Simulation summary

1. AlInGa2O6 [P-3m1]: SevenNet-l3i5 (machine-learned potential) cell volume per atom 11.0 A^3/atom
2. Mg2CdBiCl3 [P4/mmm]: PET-OMAD-S (machine-learned potential) cell volume per atom 25.2 A^3/atom